tetragonal Y<sub>4</sub>CS<sub>3</sub> (I4/mmm) was studied in PBEsol, where its density of states within about 0.4 eV of the Fermi level equals 0.290 states/eV per atom.

Within r²SCAN, tetragonal Nb<sub>5</sub>Mo<sub>4</sub> (I4/mmm) is found to have an energy of formation of -0.11 eV/atom.

Within SevenNet-0 (machine-learned potential), triclinic AuSb<sub>2</sub>F<sub>12</sub> (P-1) (remark: doubtful: it includes the strain energy of another functional's geometry) is found to have an energy of formation of -1.92 eV/atom.

The (11-20) surface plane of hexagonal TiPo (P6<sub>3</sub>/mmc) (3.7 Å film) was studied in PBEsol, where its work function equals 3.83 eV.

Within r2SCAN+D3(BJ), the (11-20) surface plane of rhombohedral ordered Mg<sub>0.2</sub>Cd<sub>0.8</sub>S<sub>0.6</sub>Se<sub>0.4</sub> (R3m) (6.3 Å film) is found to have an electron affinity of 3.77 eV.

Within PBEsol, rhombohedral NiB<sub>4</sub> (R-3m) is found to have a lowest optical phonon at the zone centre (negative if imaginary) of 291.1 cm⁻¹.

tetragonal Zr<sub>3</sub>RuFe<sub>2</sub> (P4/mmm) was studied in PBEsol+DMFT, where its largest lasting moment of a d shell in the paramagnet equals 0.315 μB, its largest instantaneous moment of a d shell equals 1.706 μB and its mass enhancement of the quasiparticles equals 1.438.

PtNiAl3 (P21/m) was studied in PET-OMat-S (machine-learned potential), where its energy of formation equals -0.78 eV/atom.